{"compound": "monoclinic CoPt2NiSi4", "space_group": "#6", "system": "on the lattice of CoPt2NiGe4", "method": "r²SCAN", "mean distance to the nearest neighbour [Å]": 2.376, "mean distance from the Si site to its first shell of neighbours [Å]": 2.527}
{"compound": "monoclinic ordered In0.75Al0.25P", "space_group": "#8", "system": "-2.4% uniaxial strain along [001], other dimensions held", "method": "r²SCAN", "mean distance to the nearest neighbour [Å]": 2.438, "shortest distance from Al to its first shell of neighbours [Å]": 2.353, "longest distance from Al to its first shell of neighbours [Å]": 2.407}
{"compound": "HfPtSe10", "system": "2D form, on the lattice of HfZrSe10", "method": "DFT-LDA", "mean distance to the nearest neighbour [Å]": 2.565, "height between the outermost atoms [Å]": 4.586, "mean distance from the Pt site to its 8 nearest neighbours [Å]": 2.666}
{"compound": "hexagonal tungsten disilicide", "space_group": "#180", "system": "+2.25% biaxial strain in the (10-10) plane, other dimensions held", "method": "r²SCAN", "mean distance to the nearest neighbour [Å]": 2.609, "shortest distance from W to its first shell of neighbours [Å]": 2.619, "longest distance from W to its first shell of neighbours [Å]": 2.715}
{"compound": "orthorhombic K2NaGaP2", "space_group": "#72", "system": "+3% uniaxial strain along [010], other dimensions held", "method": "GGA-PBE", "mean distance to the nearest neighbour [Å]": 2.810, "shortest distance from P to its first shell of neighbours [Å]": 2.489, "longest distance from P to its first shell of neighbours [Å]": 2.489}
{"compound": "tetradymite-type Sb2SeTe2", "system": "+1.5% biaxial strain in the (0001) plane, other dimensions held", "method": "PBE+D3(BJ)", "mean distance to the nearest neighbour [Å]": 3.006, "shortest distance from Te to its first shell of neighbours [Å]": 3.003, "longest distance from Te to its first shell of neighbours [Å]": 3.003}
{"compound": "orthorhombic MnTiO4", "space_group": "#65", "system": "+2.4% biaxial strain in the (100) plane, other dimensions held", "method": "DFT-LDA", "mean distance to the nearest neighbour [Å]": 1.899, "shortest distance from O to its first shell of neighbours [Å]": 1.888, "longest distance from O to its first shell of neighbours [Å]": 2.031}
{"compound": "tetragonal CaMgSi (calcium magnesium silicide)", "space_group": "#129", "system": "on the lattice of BaMgSi", "method": "GGA-PBEsol", "mean distance to the nearest neighbour [Å]": 3.045, "mean distance from the Ca site to its 9 nearest neighbours [Å]": 3.424}
{"compound": "monoclinic CuGaW2O8", "space_group": "#15", "system": "+2% biaxial strain in the (100) plane, other dimensions held", "method": "r²SCAN", "mean distance to the nearest neighbour [Å]": 1.895, "shortest distance from W to its first shell of neighbours [Å]": 1.813, "longest distance from W to its first shell of neighbours [Å]": 2.220}
{"compound": "rocksalt indium(III) nitride", "space_group": "#225", "system": "-2.25% biaxial strain in the (001) plane, other dimensions held", "method": "GGA-PBEsol", "mean distance to the nearest neighbour [Å]": 2.268, "shortest distance from N to its first shell of neighbours [Å]": 2.268, "longest distance from N to its first shell of neighbours [Å]": 2.320}
{"compound": "trigonal InAl2As3", "space_group": "#156", "system": "on the lattice of GaAl2As3", "method": "GGA-PBEsol", "mean distance to the nearest neighbour [Å]": 2.424, "mean distance from the In site to its 4 nearest neighbours [Å]": 2.533}
{"compound": "orthorhombic W2IrPt", "space_group": "#25", "system": "-2.25% biaxial strain in the (100) plane, other dimensions held", "method": "r²SCAN", "mean distance to the nearest neighbour [Å]": 2.695, "shortest distance from Pt to its first shell of neighbours [Å]": 2.696, "longest distance from Pt to its first shell of neighbours [Å]": 2.770}
{"compound": "trigonal Hg2Cd2S3Se", "space_group": "#156", "system": "on the lattice of Hg2Zn2S3Se", "method": "r²SCAN", "mean distance to the nearest neighbour [Å]": 2.466, "mean distance from the Cd site to its 4 nearest neighbours [Å]": 2.494}
{"compound": "RhAl3", "space_group": "P-6m2", "system": "on the lattice of CoAl3", "method": "GGA-PBEsol", "mean distance to the nearest neighbour [Å]": 2.562, "mean distance from the Rh site to its 6 nearest neighbours [Å]": 2.503}
{"compound": "cubic LaBiAl2O6", "space_group": "#225", "system": "on the lattice of LaYAl2O6", "method": "GGA-PBEsol", "mean distance to the nearest neighbour [Å]": 2.018, "mean distance from the Bi site to its 12 nearest neighbours [Å]": 2.635}
{"compound": "tetragonal LaGdCuO4", "space_group": "#107", "system": "+1.5% biaxial strain in the (001) plane, other dimensions held", "method": "GGA-PBE", "mean distance to the nearest neighbour [Å]": 2.197, "shortest distance from Cu to its first shell of neighbours [Å]": 2.012, "longest distance from Cu to its first shell of neighbours [Å]": 2.012}
{"compound": "orthorhombic RuPd2Co3Si3", "space_group": "#38", "system": "+1.5% shear strain between [001] and [100]", "method": "GGA-PBEsol", "mean distance to the nearest neighbour [Å]": 2.307, "shortest distance from Ru to its first shell of neighbours [Å]": 2.381, "longest distance from Ru to its first shell of neighbours [Å]": 3.049}
{"compound": "LiAsF6", "space_group": "R-3", "system": "on the lattice of LiPtF6", "method": "GGA-PBEsol", "mean distance to the nearest neighbour [Å]": 1.797, "mean distance from the As site to its 6 nearest neighbours [Å]": 1.760}
{"compound": "hexagonal Ni6TaGeSi", "space_group": "#174", "system": "on the lattice of Pt6TaGeSi", "method": "GGA-PBEsol", "mean distance to the nearest neighbour [Å]": 2.506, "mean distance from the Ni site to its first shell of neighbours [Å]": 2.777}
{"compound": "tetragonal Co2FeIn", "space_group": "#123", "system": "on the lattice of Co2FeAl", "method": "GGA-PBE", "mean distance to the nearest neighbour [Å]": 2.435, "mean distance from the In site to its 8 nearest neighbours [Å]": 2.574}
{"compound": "monoclinic ordered GaAs0.6Sb0.4", "space_group": "#8", "system": "-2.25% biaxial strain in the (001) plane, other dimensions held", "method": "GGA-PBE", "mean distance to the nearest neighbour [Å]": 2.501, "shortest distance from As to its first shell of neighbours [Å]": 2.465, "longest distance from As to its first shell of neighbours [Å]": 2.492}
{"compound": "zincblende zinc(II) selenide", "space_group": "#216", "system": "+2.4% uniaxial strain along [110], other dimensions held", "method": "GGA-PBEsol", "mean distance to the nearest neighbour [Å]": 2.454, "shortest distance from Se to its first shell of neighbours [Å]": 2.454, "longest distance from Se to its first shell of neighbours [Å]": 2.468}
{"compound": "cubic PbSrTi2O6", "space_group": "#225", "system": "on the lattice of BaSrTi2O6", "method": "DFT-LDA", "mean distance to the nearest neighbour [Å]": 2.116, "mean distance from the Pb site to its 12 nearest neighbours [Å]": 2.764}
{"compound": "tetragonal Ni2Cu", "space_group": "#139", "system": "+2% biaxial strain in the (001) plane, other dimensions held", "method": "GGA-PBEsol", "mean distance to the nearest neighbour [Å]": 2.466, "shortest distance from Ni to its first shell of neighbours [Å]": 2.441, "longest distance from Ni to its first shell of neighbours [Å]": 2.527}